MgZnO₂(Pmc21):Mo_Mg 6.25%, 1.3×10²¹ cm⁻³, ordered alloy, periodic array of neutral dopants, at the undoped r2SCAN lattice, site symmetry 1, no spin-orbit coupling; HSE06 on r²SCAN geometries (remark: not checked against measurements; another form is close in energy, and other methods may prefer it); calculated mean energy of the lowest majority-spin impurity band in the gap (above the valence band edge) 1.87 eV; calculated bottom of the lowest majority-spin impurity band in the gap (above the valence band edge) 1.78 eV; calculated top of the lowest majority-spin impurity band in the gap (above the valence band edge) 1.96 eV; filling of the lowest majority-spin impurity band in the gap 100 %; share on Mo of the lowest majority-spin impurity band in the gap 75 %; share on Mo's neighbors of the lowest majority-spin impurity band in the gap 18 %
non-crystalline Ga₂O₃, O atom (bonded to 3 Ga at 1.83 to 2.01 Å) (the 4th highest in coupling of 5 such), pristine structure from quench run 6; HSE06 on r²SCAN geometries (remark: such values missed their lab check; a learned potential made the glass); quadrupole coupling C_Q of ¹⁷O 5.13 MHz